r2SCAN predicts that substitutional Ti on Al sites at the (112)[11̄0] symmetric tilt grain boundary of θ-phase CuAl₂ (substituting for Al 0.9 Å from the boundary plane, one solute atom per 0.83 nm²) (remark: not checked against measurements) has a ΔE_seg from a substitutional site in bulk CuAl₂ (negative = attractive) of -0.44 eV.